{"compound": "GaPtLaO6", "space_group": "P312", "method": "MS2", "average DOS within approximately ±0.2 eV of the Fermi level [states/eV per atom]": 0.892}
{"compound": "RhBaO6I", "space_group": "P312", "method": "DFT (r2SCAN)", "remark": "doubtful: two programs disagree under PBEsol", "m_e* [m0]": 1.25}
{"compound": "ordered Mg0.2Cd0.4Zn0.4O", "space_group": "P1", "system": "-2% isotropic strain within the (001) plane", "method": "DFT (r2SCAN)", "m_e* [m0]": 0.18}
{"compound": "ordered Mg0.25Cd0.75S", "space_group": "I-42m", "method": "DFT-PBEsol", "E_f [eV atom⁻¹]": -0.84}
{"compound": "Ti2Ni3", "space_group": "Cmcm", "method": "DFT (r2SCAN)", "mean atomic volume [Å^3/atom]": 12.6}
{"compound": "SrAuNi4", "space_group": "P-6m2", "method": "DFT-PBEsol", "net magnetic moment μ [μB/atom]": 0.27}
{"compound": "Zr2Pt2Te3Se5", "space_group": "Pm", "method": "r2SCAN+rVV10", "smallest first-neighbour distance of platinum [Å]": 2.572, "maximum distance from Pt to its first-shell neighbors [Å]": 2.636}
{"compound": "IrY4O3", "space_group": "Cmmm", "method": "SevenNet-0 (machine-learned potential)", "B_0 [GPa]": 133}
{"compound": "chalcostibite copper antimony disulphide", "system": "at p = 4.5 GPa", "method": "DFT (r2SCAN)", "hole conductivity effective mass (directional harmonic mean) [m0]": 2.859}
{"compound": "Mg3La3Pt2Ag", "space_group": "P-62m", "method": "PET-OMat-S (machine-learned potential)", "B_0 [GPa]": 59}
{"compound": "CH3N3O2Se", "space_group": "P-1", "system": "at p = 4 GPa", "method": "r2SCAN+D3(BJ)", "frequency of the lowest Γ-point optical mode (negative values denote imaginary frequencies) [cm-1]": 55.49}
{"compound": "Rb2LaInTe4", "space_group": "P2/m", "method": "DFT (r2SCAN)", "hole conductivity effective mass (directional harmonic mean) [m0]": 0.429, "Voigt–Reuss–Hill shear modulus [GPa]": 13.22, "isotropic Young's modulus in the Voigt–Reuss–Hill (VRH) scheme [GPa]": 34.18, "Hill-averaged Poisson ratio": 0.292, "polycrystalline longitudinal sound velocity [km s⁻¹]": 3.012}